DFT results

Task: estimate the BEEF-vdW result for the (10-10) surface of V2Fe (P-3m1) (14.0 Å film) (remark: doubtful: it includes the strain energy of another functional's geometry).
Answer: γ<sub>surf</sub> 3.09 J/m^2

Q: What does vdW-DF-C09 give for tetragonal Cu2 Pt2 Y1(100) surface (I4/mmm) (5.6 Å film) (remark: doubtful: it includes the strain energy of another functional's geometry)?
A: The γ<sub>surf</sub> is 2.02 J/m^2.

Task: estimate the HSE06 hybrid DFT result for tetragonal Cd2 P2 Ra1(100) surface (I4/mmm) (8.5 Å film).
Answer: γ<sub>surf</sub> 0.71 J/m^2

Task: estimate the r2SCAN meta-GGA result for the (10-10) surface of Ca2Pd3Sb (P63/mmc) (14.5 Å film).
Answer: γ<sub>surf</sub> 1.04 J/m^2

Q: What does GGA-PBEsol give for the (110) surface of Ni3Ga2Al (P4/mmm) (8.1 Å film)?
A: The γ<sub>surf</sub> is 1.44 J/m^2.

Q: What does GGA-PBEsol give for the (100) surface of CdO (I4/mcm) (7.6 Å film)?
A: The γ<sub>surf</sub> is 0.57 J/m^2.
Experiment gives CdO (Fm-3m) a mean surface energy of 0.5 J/m² (rough surface enthalpy from heat of dissolution of powder, heat of solution calorimetry).

Q: What does HSE06 hybrid DFT give for orthorhombic Mg1 O4 Os1(010) surface (Cmmm) (16.2 Å film) (remark: doubtful: it includes the strain energy of another functional's geometry)?
A: The γ<sub>surf</sub> is 0.75 J/m^2.

Q: What does PBEsol+D3(BJ) give for trigonal As1 O6 Sb1 Sr1(11-20) surface (P312) (7.7 Å film) (remark: doubtful: it includes the strain energy of another functional's geometry)?
A: The γ<sub>surf</sub> is 1.39 J/m^2.

Q: What does DFT-LDA give for monoclinic Bi2 Ca1 O4(001) surface (C2/m) (18.3 Å film) (remark: doubtful: it includes the strain energy of another functional's geometry)?
A: The γ<sub>surf</sub> is 0.35 J/m^2.

Task: estimate the GGA-PBEsol result for orthorhombic B3 C2 Gd2(010) surface (Cmmm) (20.5 Å film).
Answer: γ<sub>surf</sub> 3.39 J/m^2

Q: What does HSE06 hybrid DFT give for tetragonal Ge1 V1 Zr1(001) surface (I4/mmm) (21.6 Å film) (remark: doubtful: it includes the strain energy of another functional's geometry)?
A: The γ<sub>surf</sub> is 1.80 J/m^2.

Task: estimate the SevenNet-l3i5 (machine-learned potential) result for the (10-11) surface of ilmenite-type ZnGeO3 (R-3) (12.4 Å film).
Answer: γ<sub>surf</sub> 1.14 J/m^2

Q: What does DFT-LDA give for monoclinic Ag8 In3(110) surface (C2/m) (11.2 Å film) (remark: doubtful: it includes the strain energy of another functional's geometry)?
A: The γ<sub>surf</sub> is 1.14 J/m^2.

Task: estimate the r2SCAN+D3(BJ) result for orthorhombic Al2 Mo1(001) surface (Cmcm) (11.0 Å film).
Answer: γ<sub>surf</sub> 2.75 J/m^2

Task: estimate the DFT-LDA result for the (10-10) surface of In3Se (R-3m) (3.4 Å film) (remark: doubtful: it includes the strain energy of another functional's geometry).
Answer: γ<sub>surf</sub> 0.48 J/m^2

Q: What does GGA-PBEsol give for monoclinic Ba1 Br2 Hg1 O2 Pb1(010) surface (Cm) (8.2 Å film)?
A: The γ<sub>surf</sub> is 0.36 J/m^2.

Task: estimate the r2SCAN meta-GGA result for monoclinic Ag1 La2 Si1(010) surface (P2<sub>1</sub>/m) (6.6 Å film).
Answer: γ<sub>surf</sub> 0.94 J/m^2

Q: What does PET-MAD-S 1.6 (machine-learned potential) give for tetragonal Rh2 Ta1 Zn1(100) surface (I4/mmm) (8.1 Å film)?
A: The γ<sub>surf</sub> is 2.35 J/m^2.

Task: estimate the PET-MAD-S 1.6 (machine-learned potential) result for monoclinic As1 Cs1 F4(100) surface (C2) (15.2 Å film).
Answer: γ<sub>surf</sub> 0.11 J/m^2

Task: estimate the optPBE-vdW result for the (001) surface of Zr2Nb (P4/nmm) (11.3 Å film) (remark: doubtful: it includes the strain energy of another functional's geometry).
Answer: γ<sub>surf</sub> 1.53 J/m^2

Q: What does SevenNet-l3i5 (machine-learned potential) give for monoclinic Ba1 Cd2 Cs2 O4(010) surface (C2/m) (7.9 Å film)?
A: The γ<sub>surf</sub> is 0.35 J/m^2.

Task: estimate the HSE12s result for monoclinic Cr5 W1(100) surface (C2/m) (8.6 Å film) (remark: doubtful: it includes the strain energy of another functional's geometry).
Answer: γ<sub>surf</sub> 3.93 J/m^2

Q: What does r2SCAN+SOC give for orthorhombic Ir1 P1 Te1(001) surface (Pbca) (6.1 Å film) (remark: doubtful: it includes the strain energy of another functional's geometry)?
A: The γ<sub>surf</sub> is 0.67 J/m^2.

Q: What does PET-OMat-S (machine-learned potential) give for the (001) surface of Sr8Ag (I4/mmm) (4.4 Å film)?
A: The γ<sub>surf</sub> is 0.31 J/m^2.

Task: estimate the HSE12 result for the (001) surface of MgHfSb (P4/nmm) (7.3 Å film) (remark: doubtful: it includes the strain energy of another functional's geometry).
Answer: γ<sub>surf</sub> 0.61 J/m^2

Q: What does MACE-MPA-0 (machine-learned potential) give for the (11-20) surface of Ti2CoAl (R3m) (4.3 Å film)?
A: The γ<sub>surf</sub> is 1.64 J/m^2.

Task: estimate the GGA-PBEsol result for monoclinic As3 In6 P2 Sb1(110) surface (P2/m) (6.9 Å film).
Answer: γ<sub>surf</sub> 0.50 J/m^2

Task: estimate the GGA-PBEsol result for tetragonal Au4 Pt1(101) surface (I4/m) (3.4 Å film).
Answer: γ<sub>surf</sub> 1.41 J/m^2

Q: What does PET-OMAD-S (machine-learned potential) give for tetragonal Ga3 Nb5(101) surface (I4/mcm) (11.3 Å film)?
A: The γ<sub>surf</sub> is 2.14 J/m^2.

Q: What does vdW-DF give for hexagonal La1 Ni4 Sn2 Y1(11-20) surface (P-6m2) (4.3 Å film) (remark: doubtful: it includes the strain energy of another functional's geometry)?
A: The γ<sub>surf</sub> is 1.21 J/m^2.

Task: estimate the HSE06 hybrid DFT result for tetragonal Au4 Hf1 V1(110) surface (P4/mmm) (9.8 Å film) (remark: doubtful: it includes the strain energy of another functional's geometry).
Answer: γ<sub>surf</sub> 1.19 J/m^2

Q: What does PET-OMat-S (machine-learned potential) give for orthorhombic Ga5 Rh6 Sc1(010) surface (Cmmm) (6.4 Å film)?
A: The γ<sub>surf</sub> is 1.28 J/m^2.